Calculated properties

r2SCAN gives a neutral Ga-on-Pd antisite in LaPdGaN (P4/nmm) (32-atom cell) a N(E) within ~0.4 eV of E_F of 0.317 states/eV per atom.
r2SCAN predicts that the (11-20) surface of Sc4C2SSe (P-6m2) (film thickness 6.9 Å) has a valence band maximum below the vacuum level of 4.35 eV.
PBEsol+DMFT gives the (001) surface of intermetallic TiAgIn (C2/m) (film thickness 9.6 Å) (remark: doubtful: a label or description may not fit the structure that was computed) a highest long-lived on-site d-electron moment in the paramagnetic (PM) phase of 0.886 μ_B, an instantaneous d-shell moment (maximum over sites) of 1.842 μ_B and a m*/m_band of 1.724.
OFR2 predicts that Ta_Ti (next to 6 Ge, 4 Si, 2 Ti and 2 W) in Ti3WGe4Si4 (P2) (site fraction 1/6) (remark: doubtful: it includes the strain energy of another functional's geometry) has an energy of substitution of 0.72 eV.
r2SCAN predicts that V_Ru^0 in ruthenium rhodium telluride RuRhTe4 (P2_1/c) (24-atom host supercell) has a N(E) within ~0.4 eV of E_F of 0.389 states/eV per atom.
mBEEF gives an isolated sheet of BiSF (P3m1) (N = 3 layers) (remark: doubtful) a valence band maximum below the vacuum level of 7.48 eV.
SevenNet-l3i5 (machine-learned potential) predicts that intermetallic CoAg3Cu4 (R3m) has an elastic modulus C44 of 28.57 GPa and an isotropic Poisson ratio (VRH) of 0.374.
PET-OMat-S (machine-learned potential) gives Ru substituting for Ga in InGaAl2P4 (Pmm2) (1 in 4) an energy of substitution of 2.08 eV.
M06-HF gives MgCd3S2Se2 (Cm) a calculated energy band gap of 6.70 eV.
PET-OMat-S (machine-learned potential) gives V_Bi^0 in K4Ag2SbBi (Amm2) (32-atom cell, μ_i = μ_i(pure element)) a formation energy of 1.95 eV.
PBEsol gives ZnInGaSnN4 (Pm) a Hill shear modulus of 66.53 GPa, a polycrystalline Young's modulus (Hill) of 173.4 GPa, an ω_max(Γ) of the simulation cell of 652.9 cm⁻¹, a formation energy referenced to the Pmm2 phases of ZnGa2SnN4 and ZnIn2SnN4 of 5.764 meV per atom, an isotropic Poisson ratio (VRH) of 0.303 and a longitudinal sound velocity v_l (polycrystalline) of 5.992 km/s.
r²SCAN+D3(BJ)+SOC gives In_Cd (site 3 of 3) in cadmium mercury telluride CdHgTe2 (P3m1) (site fraction 1/9) (remark: doubtful: it includes the strain energy of another functional's geometry) an energy of substitution of 0.65 eV.
vdW-DF3-opt1 gives the (10-11) surface of Co2CuSn4 (R-3m) (10.5 Å film) a calculated energy band gap of 0.00 eV.
r²SCAN+SOC predicts that Pb substituting for Ta in Ta2WMo2Si3 (C2/c) (1 in 8) has a N(E) within ~0.4 eV of E_F of 0.507 states/eV per atom.
PBEsol gives the (001) surface of intermetallic Fe6PtNi2 (C2/m) (film thickness 10.5 Å) an avg. NN distance r_NN of 2.466 Å, a distance between the top and bottom atomic planes of the slab of 8.795 Å and a minimum interatomic distance of 2.442 Å.
r2SCAN gives a (111) slab of intermetallic IrRh3 (thickness ~11 Å, Co replacing the outermost Ir atoms) a calculated energy band gap of 0.00 eV.
BEEF-vdW predicts that the (10-10) surface of Zn3Se2Te (P6_3mc) (film thickness 10.6 Å) has a calculated lowest direct bandgap of 1.268 eV.
PET-OMat-S+D3(BJ) (machine-learned potential) predicts that MgZnPbMnO6 (R3) has a bulk elastic modulus of 155 GPa.
HSEsol predicts that the (010) surface of Al5As3Sb2 (Cm) (film thickness 8.3 Å) has a calculated energy band gap of 1.54 eV.
PBEsol gives Hg_Ga in intermetallic LaRh3Ga2 (P6/mmm) (16.7% Hg-doped) a N(E) within ~0.4 eV of E_F of 0.536 states/eV per atom.
r2SCAN gives the (110) surface of intermetallic YSc4 (I4/m) (film thickness 5.2 Å) an avg. NN distance r_NN of 3.035 Å, a distance between the top and bottom atomic planes of the slab of 4.108 Å and a minimum interatomic distance of 2.982 Å.
HSE06 predicts that Cu2CdGeSe3Te (Cm) has a calculated energy separation between the highest filled and lowest empty states of 0.762 eV.
PET-OMAD-S (machine-learned potential) predicts that a neutral Sc vacancy in MgSc2Pd3 (P4/mmm) (24-atom cell, from the pure elements) has a formation energy of 2.76 eV.
LDA predicts that an isolated sheet of magnesium vanadium iodide Mg2VI6 (C2/m) (1-layer) has a calculated energy band gap of 0.98 eV.
r2SCAN predicts that Cd_Sn in intermetallic Cu4ZnSn (F-43m) (site fraction 1/4) has a unit-cell parameter a of 6.906 Å, an average distance from the impurity site to the 16 nearest atoms of 2.867 Å and a change in cell volume per atom of -0.194 %.
PBEsol gives Sn substituting for Al in Ca5Ag2Al (Fmmm) (1 in 4) a N(E) within ~0.4 eV of E_F of 0.701 states/eV per atom.
r2SCAN predicts that the (100) surface of lanthanum nickel silicide LaNi2Si2 (P4/nmm) (film thickness 6.1 Å) has a work function Φ of 3.67 eV.
PET-OMat-S (machine-learned potential) predicts that intermetallic LaPt2Zn4 (P4_2/mnm) has a Hill shear modulus of 22.32 GPa, a polycrystalline Young's modulus (Hill) of 62.18 GPa, an elastic modulus C11 of 112.8 GPa, an elastic modulus C12 of 84.12 GPa, an elastic modulus C13 of 85.05 GPa and an elastic modulus C33 of 145.0 GPa.
HSE06 predicts that the (11-20) surface of FrKI2 (R-3m) (13.0 Å film) has a calculated lowest direct bandgap of 4.160 eV.
AM05 predicts that the (101) surface of intermetallic NiAuIn4 (P4/mmm) (film thickness 7.3 Å) has a N(E) within ~0.2 eV of E_F of 0.514 states/eV per atom.
MACE-MPA-0+D3(BJ) (machine-learned potential) predicts that S_O (6-fold site) in calcium gallium oxide Ca2Ga2O5 (Ima2) (site fraction 1/20) has an energy of substitution of 3.69 eV.
r2SCAN gives Ag_Ir (site 2 of 3) in intermetallic W2Ir5Pt (Amm2) (site fraction 1/20) a N(E) within ~0.4 eV of E_F of 0.658 states/eV per atom.